DFT results

| compound | system | method | remark | result |
|---|---|---|---|---|
| Ge–H bond oxidation in Ge(GeH3)F2-H (Ge cluster model) by aqueous HO2⁻ | stepwise oxidative pathway, 1 M etchant, 3 added explicit waters | ωB97M-V/C-PCM//B3LYP-D4 | this method missed its lab check; probably too high, as this functional overestimates saddles with a long O-O bond | Gibbs energy of the second transition state relative to the separated reactants (H-O forms, Ge-H breaks, O-O breaks and H transfer, 25 °C) 73.3 kJ/mol |
| ZrO2 (polar orthorhombic, No. 29) doped with Sc and Ta on 12.5% and 12.5% of the cation sites respectively | σ = 0, single SQS configuration, Zr24Sc4Ta4O64 | r²SCAN+rVV10 | - | effective coordination number of Sc 6.6; mean bond length of Sc 2.156 Å; effective coordination number of Zr 6.7; mean bond length of Zr 2.142 Å; effective coordination number of Ta 6.5; mean bond length of Ta 2.041 Å |
| Ca and Ti co-doped wurtzite AlN (16.7% and 16.7% of cation sites, respectively) | (0001) film, εxx = εyy = +1%, single SQS cell (Al32Ca8Ti8N48) | DFT-PBEsol | the same calculation in r2SCAN+rVV10 missed its lab check | optical permittivity perpendicular to c 5.68; optical permittivity along c 5.94 |
| methylated amorphous SiO2 (a model of SiOCH), with 2.8 Si-CH3 and 1.4 OH per nm² | reaction O-H* + RuCpEt(CO)2 → O-RuEt(CO)2* + CpH (RuCpEt(CO)2 = dicarbonyl(cyclopentadienyl)(ethyl)ruthenium), 1.45 nm² cell, gas at 10 Pa | transition-state theory on r²SCAN+rVV10 | this method missed its lab check on sticking probabilities; one patch of a glass that a learned potential made; the slab may have a lower form | log10 of the net rate per site in s⁻¹, ignoring competing reactions (150 °C) -10.8; log10 of the net rate per site in s⁻¹, ignoring competing reactions (250 °C) -8.1; log10 of the net rate per site in s⁻¹, ignoring competing reactions (350 °C) -6.3; log10 of the net rate per site in s⁻¹, ignoring competing reactions (450 °C) -5.2 |
| amorphous MoO3 with 4.1 OH per nm² (a model of molybdenum's native oxide) | reaction Hf(NMe2)4 → Hf(NMe2)3* + NMe2* (Hf(NMe2)4 = tetrakis(dimethylamido)hafnium) at a full inhibitor layer of aniline (bound by aniline + OH* → C6H6N* + H2O; 2.7 per nm²), 1.46 nm² cell | HSE06-D3(BJ)//r²SCAN+rVV10 | not checked against measurements; one patch of a glass that a learned potential made | reaction energy (from the separated reactants to the adsorbed products) -1.53 eV |
| gaseous As(SH)3 | name: tris(sulfanyl)arsine | ωB97M-V//ωB97X-D3(BJ) | - | S 3p share of the orbital emptied by vertical ionization 74 %; As 4p share of the orbital emptied by vertical ionization 17 %; As 4s share of the orbital emptied by vertical ionization 8 %; root-mean-square radius of the orbital emptied by vertical ionization 2.2 Å |
| single Cs atom on freestanding pristine graphene | - | HSE06+rVV10 on r²SCAN+rVV10 geometries | not checked against measurements | barrier to pass through the sheet from where it lands 19.92 eV |
| an adlayer of CN on Al-terminated Al3Ta(110) | 1.4 nm² cell | r²SCAN+rVV10//rev-vdW-DF2 | not checked against measurements; the surface itself rearranges; lies above a mixture of thinner and denser layers in rev-vdW-DF2 | mean formation energy per adsorbate (2.9 per nm², against CH4(g), NH3(g) and H2(g)) 2.44 eV |